## C₃H₉Cl₃N₂Si [P2₁/c]
r2SCAN+rVV10 results
average QTAIM charge of N: -1.01 e
average QTAIM charge of H: 0.03 e
average QTAIM charge of Si: 3.06 e
average QTAIM charge of C: 0.33 e
average QTAIM charge of Cl: -0.77 e